Compound & Theory & Remark & Segregation energy from the energetically most favorable site in bulk rhodium (negative if exothermic) [eV] \\
\hline
O migration along the Σ9 (114)[1-10] symmetrical tilt grain boundary in fcc Rh & RPBE & the same calculation in r2SCAN missed its lab check & -1.13 \\